Computed values

When alumotantite (TaAlO4) (uniaxially strained by +2% along [010]) is calculated with HSE06@PBE, the calculated min. direct gap is 5.207 eV.